TlH2N [P21/m], +1.5% biaxial strain in the (001) plane, other dimensions held by rev-vdW-DF2 (remark: doubtful: a control may not isolate what it is meant to, or may not be quite as described) => harmonic mean of the directional hole effective masses 0.885 mₑ, strain energy per atom 0.280 meV per atom, avg. in-plane stress (+ = tension) 0.513 GPa
K2MgZrSe3S [C2/m], C2/m order with 50% unlike pairs by DFT-r2SCAN => harmonic mean of the directional hole effective masses 0.531 mₑ, total energy with respect to the Pm-ordered phase 11.83 meV per atom